| Crystal | Case | Theory | Remark | Energy relative to the polar orthorhombic Pca2_1 phase [meV per formula unit] |
|---|---|---|---|---|
| t-phase ZrO2 (space group P42/nmc) with 9.38 cation% Al and 9.38 cation% V | stress-free, one quasi-random Zr26Al3V3O64 cell | r²SCAN | the same calculation in r2SCAN+rVV10 missed its lab check; the polar phase is strongly distorted; the tetragonal cell is distorted, and is tetragonal only on average | -49.2 |
| monoclinic P21/c ZrO2 with 12.5% of the cation sites substituted by Ta and 3.12% left vacant for charge compensation | stress-free, one quasi-random Zr27Ta4O64 cell | r2SCAN+rVV10 | not checked against measurements | -36.5 |
| tetragonal P42/nmc HfO2 with Co substituting 6.25% of the cation sites and charge-compensating vacancies on 3.12% of the O sites | stress-free, one quasi-random Hf30Co2O62 cell | r²SCAN | the same calculation in r2SCAN+rVV10 missed its lab check; the tetragonal cell is distorted, and is tetragonal only on average | 18.8 |
| O-deficient antipolar orthorhombic (Pbca) ZrO2 with 4.69% of the O sites vacant, uncompensated | stress-free, Zr32O61 cell | PBEsol | not checked against measurements | -15.9 |